DFT results

compound	case	method	remark	⁷¹Ga quadrupole coupling constant (C_Q) [MHz]
amorphous oxide of Ga and Zn in the atomic ratio 2:1	Ga atom (bonded to 5 O; 3.03 Å from the defect) at interstitial H (charge -1; as a hydroxyl; nearest metals Ga at 2.5 Å, Ga at 2.5 Å, Ga at 2.6 Å, Ga at 3.0 Å and Ga at 3.1 Å)	LAK on r2SCAN geometries	such values missed their lab check; a learned potential made the glass; metals trap two of the electrons; includes a lasting rearrangement of the glass	-15.4